| crystal | symmetry | case | theory | P Bader charge q (ground state) [e] | Bader charge difference Δq of P (defective minus pristine crystal) [e] |
|---|---|---|---|---|---|
| zinc-blende InP | F-43m | P on In's site next to P on In's site, charge -2, atom: P with 3 In at 2.52 to 2.53 Å, 2.2 Å from the defect | DFT-r2SCAN | -0.68 | 0.14 |